Task: estimate the r²SCAN+rVV10 result for RbGdCdTe₃ in Cmcm.
Answer: cell volume per atom 35.5 Å³ per atom

Task: estimate the DFT (r2SCAN) result for apatite-type NaSr₃Y(PO₄)₃F in P3̄.
Answer: B/G 2.02, longitudinal sound velocity 5.81 km/s, shear wave velocity 3.17 km/s, v_m 3.54 km/s, characteristic Debye temperature Θ 445 K and minimum lattice thermal conductivity 1.2 W/mK